Simulation summary

| formula | system | method | remark | s-orbital spin population in the atom's PAW sphere [electrons] | atomic p spin population (PAW sphere) [electrons] | d spin density integrated over the atom's PAW sphere [electrons] |
|---|---|---|---|---|---|---|
| amorphous InGaZnO4 (cooled at 270 K/ps) | In atom (neighbours O at 2.11, 2.18, 2.20, 2.21, 2.33 and 2.49 Å; nearest metal Ga at 3.11 Å; 4.25 Å from the defect) at an O vacancy holding one H (charge 0; as H on metal; the missing O was bonded to 2 In and 1 Ga; nearest metals Ga at 1.9 Å, In at 2.3 Å, Zn at 2.7 Å, In at 2.7 Å and In at 3.6 Å) | r2SCAN meta-GGA | a learned potential made the glass; it may ionize in a larger cell; this form is never the stable one in HSE06 | 0.007 | 0.002 | 0.000 |